{"formula": "Ge2Si3C3Sn2", "sg": "P3m1", "xc": "PW91", "density of electronic states g(E) within roughly 0.4 eV on either side of the Fermi level [states/eV per atom]": 0.090}